PBE+D3(BJ) gives neutral O at an interstitial site (O_i) in ordered WS1.5Se0.5 [P3m1] (pure-element reservoirs, 24-atom supercell) a defect formation enthalpy ΔHf of 0.7 eV.